First-principles data

When one Zn atom on free-standing monolayer 1H-MoS2 with two S vacancies, one in each face and as close as they can be is calculated with r²SCAN+rVV10 (remark: not checked against measurements; assumes that the spin changes freely), the permeation barrier across the sheet, referenced to the landing site is 2.83 eV.